{"compound": "NbAl₃", "space_group": "I4/mmm", "system": "Ga solute, chemical-potential range limited by precipitation of the pure elements or by vacancies forming spontaneously, without other compounds as competing phases", "method": "optB86b-vdW on r²SCAN geometries", "remark": "the same calculation in r2SCAN missed its lab check", "activation energy for Al-vacancy-mediated diffusion at equilibrium under Nb-rich conditions, referenced to the most stable site [eV]": 2.54, "Q (V_Al mechanism, equilibrium, Al-rich, from the most stable site) [eV]": 3.10}